DFT results

a single Mo adatom at a close-packed step, with Ag in every second site of its edge, of Mo(110); r²SCAN+rVV10 (remark: this method missed its lab check on barriers; the adatom is metastable, as it's lower once it enters or rearranges the surface; the slab's magnetism may be an artefact; the added element's arrangement is assumed); activation energy for adatom hopping on the upper terrace 0.666 eV; migration barrier along the step bottom, by hopping 0.825 eV; interlayer hopping barrier E_a, upper step edge → lower terrace 1.964 eV; Ehrlich-Schwoebel (ES) barrier, hopping mechanism, as descent saddle minus terrace saddle 1.835 eV; step-descent barrier by exchange, from the upper step edge 0.421 eV; Ehrlich–Schwöbel barrier via atomic exchange (saddle-point energy at the step minus that on the terrace) 0.292 eV
single Ru adatom at a B step (with a triangular microfacet) of Ru(0001), with Cu in every third edge site; DFT (PBEsol) (remark: the same calculation in r2SCAN+rVV10 missed its lab check on barriers; functionals disagree on its spin; the added element's arrangement is assumed); activation energy for adatom hopping on the upper terrace 0.789 eV; migration barrier along the step bottom, by hopping 0.950 eV; interlayer hopping barrier E_a, upper step edge → lower terrace 0.819 eV; Ehrlich-Schwoebel (ES) barrier, hopping mechanism, as descent saddle minus terrace saddle 0.297 eV; step-descent barrier by exchange, from the upper step edge 0.318 eV; Ehrlich–Schwöbel barrier via atomic exchange (saddle-point energy at the step minus that on the terrace) -0.204 eV
single Ir atom adsorbed at the B step edge (triangular microfacet) of Rh(111); RPBE (remark: the same calculation in r2SCAN+rVV10 missed its lab check on barriers; the adatom is metastable, as it's lower once it enters or rearranges the surface); activation energy for adatom hopping on the upper terrace 0.247 eV; migration barrier along the step bottom, by hopping 0.736 eV; interlayer hopping barrier E_a, upper step edge → lower terrace 0.453 eV; Ehrlich-Schwoebel (ES) barrier, hopping mechanism, as descent saddle minus terrace saddle 0.233 eV; step-descent barrier by exchange, from the upper step edge 0.106 eV; Ehrlich–Schwöbel barrier via atomic exchange (saddle-point energy at the step minus that on the terrace) -0.114 eV
a single Cu adatom at a B step (with a triangular microfacet), with Al in every second site of its edge, of Cu(111); RPBE (remark: the same calculation in r2SCAN+rVV10 missed its lab check on barriers; the added element's arrangement is assumed); activation energy for adatom hopping on the upper terrace 0.066 eV; migration barrier along the step bottom, by hopping 0.331 eV; interlayer hopping barrier E_a, upper step edge → lower terrace 0.317 eV; Ehrlich-Schwoebel (ES) barrier, hopping mechanism, as descent saddle minus terrace saddle 0.187 eV; step-descent barrier by exchange, from the upper step edge 0.144 eV; Ehrlich–Schwöbel barrier via atomic exchange (saddle-point energy at the step minus that on the terrace) 0.014 eV
single Mo atom adsorbed at the B step edge (triangular microfacet) of Al(111); r²SCAN+rVV10 (remark: this method missed its lab check on barriers; the adatom is metastable, as it's lower once it enters or rearranges the surface; it may sink or react before it hops; functionals disagree on its spin); activation energy for adatom hopping on the upper terrace 0.155 eV; migration barrier along the step bottom, by hopping 0.185 eV
single Ru adatom at an A step (with a square microfacet) of fcc Co(111); r²SCAN+rVV10 (remark: this method missed its lab check on barriers); activation energy for adatom hopping on the upper terrace 0.035 eV; migration barrier along the step bottom, by hopping 0.231 eV; interlayer hopping barrier E_a, upper step edge → lower terrace 1.261 eV; Ehrlich-Schwoebel (ES) barrier, hopping mechanism, as descent saddle minus terrace saddle 1.226 eV; step-descent barrier by exchange, from the upper step edge 0.443 eV; Ehrlich–Schwöbel barrier via atomic exchange (saddle-point energy at the step minus that on the terrace) 0.407 eV
isolated Ir adatom at an Ta-alloyed B-type step edge on Ir(111) (Ta in alternate edge sites); DFT (PBEsol) (remark: the same calculation in r2SCAN+rVV10 missed its lab check on barriers; the added element's arrangement is assumed); activation energy for adatom hopping on the upper terrace 0.468 eV; migration barrier along the step bottom, by hopping 1.136 eV; interlayer hopping barrier E_a, upper step edge → lower terrace 0.487 eV; Ehrlich-Schwoebel (ES) barrier, hopping mechanism, as descent saddle minus terrace saddle -0.602 eV; step-descent barrier by exchange, from the upper step edge 0.408 eV; Ehrlich–Schwöbel barrier via atomic exchange (saddle-point energy at the step minus that on the terrace) -0.682 eV